{"formula": "pristine (110) surface of rutile GeO2", "case": "ordered monolayer of the thiol C8H18S (R-SH → RS* + H*, R = octyl, H* on a surface anion), areal density 4.2 nm⁻², 3-molecule supercell", "xc": "rev-vdW-DF2", "remark": "this kind of calculation missed its lab check; sensitive to the slab's thickness; such changes were mostly too negative; not every molecule is bonded to the surface; protons moved, so the layer isn't quite the equation's product", "work function change upon coating (vacuum level shift, no band bending) [eV]": -1.73}